DFT results

crystal; system; method; remark; calculated band gap (counting any defect levels) [eV]
polar orthorhombic (Pca21) HfO2 with Sc on 6.25% of the cation sites and compensating vacancies on 1.56% of the O sites; (111) film at 0% biaxial strain, one quasi-random Hf30Sc2O63 cell; HSE06 on r2SCAN+rVV10 geometries; not checked against measurements; 5.06